compound; case; theory; change in the cell's outward dipole (after the step, with any gaseous product gone, from the surface before the step) [e Å]
AlN(10-10) passivated with a single NH₂ on every outermost Al and a single H on every outermost N; etch step *Al + *NH2 + HBr(g) → *Al-Br + NH3(g) (HBr turning NH2 into NH3), simulation box with 0.93 nm² in-plane area; r²SCAN+rVV10; -0.27